Within PBE, silicon-site indium (In$_{\mathrm{Si}}$) in tetragonal Ge$_{2}$SiN$_{4}$ (I-42d) (1 in 4) is found to have a theoretical largest energy gap near the Fermi level of 1.796 eV and a theoretical highest occupied to lowest unoccupied eigenvalue gap of 0.000 eV.

Within PBEsol, cobalt-site platinum (Pt$_{\mathrm{Co}}$) (12-fold site) in cubic Mn$_{2}$Co$_{21}$B$_{6}$ (Fm-3m) (1 in 21) is found to have a substitution energy E$_{sub}$ of 0.23 eV.

Within HSE06@PBE, In2Y3Al3N8 (Pm) is found to have a theoretical electronic band gap of 2.02 eV.

The neutral lithium self-interstitial (Li$_{\mathrm{i}}$) in ferroelectric lithium tantalate (40-atom cell) was studied in PBE, where its maximum atomic displacement in the host lattice equals 0.487 Å.

Within LDA, a two-dimensional (2D) nanosheet of molybdenum disulphide is found to have an electron affinity (EA) of 4.28 eV.

Within PBEsol, the (11-20) surface of MnFeNi (P3m1) (3.6 Å film) (remark: doubtful) is found to have a magnetic moment per atom of 1.54 μB per atom.

Ge substituting for N (next to 2 In and 4 Sc) in Sc3InN4 (Cmmm) (1 in 16) was studied in LDA, where its substitution energy E$_{sub}$ equals 6.57 eV.

The (100) surface of CaMnO3 (Pnma) (8.0 Å film) was studied in r²SCAN (remark: not the ground state), where its valence band maximum below the vacuum level equals 6.10 eV.

The (010) surface of TiTaSiGe (Cm) (7.1 Å film) was studied in PBE, where its surface formation energy equals 1.71 J m-2.

Within PBEsol, a sheet of BiSb3O4Br4 (remark: doubtful: the cell and its end members may not have kept one structure) is found to have a mixing energy relative to isostructural BiOBr and SbOBr sheets of -5.095 meV/atom.

Within PBEsol, the (11-20) surface of In2PSb (R3m) (4.4 Å film) is found to have a surface formation energy of 0.40 J m-2.

Within PBE, silicon-site indium (In$_{\mathrm{Si}}$) in tetragonal LaMnSi (P4/nmm) (12.5% In) is found to have an a-axis length of 4.103 Å, a unit-cell parameter c of 7.592 Å, an avg. dopant–NN distance (4 neighbors) of 2.704 Å and a per-atom volume change ΔV/V$_{0}$ of 1.904 %.

The (11-20) surface of BeZn3S3Se (R3m) (9.4 Å film) was studied in PBE+D3(BJ) (remark: doubtful: it includes the strain energy of another functional's geometry), where its surface formation energy equals 0.54 J m-2.

Scandium-site titanium (Ti$_{\mathrm{Sc}}$) in tetragonal MgScSe$_{2}$I (I-4m2) (1 in 5) was studied in r²SCAN, where its theoretical largest energy gap near the Fermi level equals 1.135 eV and its theoretical highest occupied to lowest unoccupied eigenvalue gap equals 0.837 eV.

A neutral Si vacancy in Si4GeC3 (P-43m) (32-atom cell) was studied in LDA (remark: doubtful), where its density of states N(E) averaged over approximately E$_{F}$ ± 0.4 eV equals 0.140 states/eV per atom.

the (010) orthorhombic MgCd$_{2}$Te$_{3}$ surface (Imm2) (6.9 Å film) was studied in HSE06@PBE, where its theoretical minimum direct energy gap equals 2.537 eV.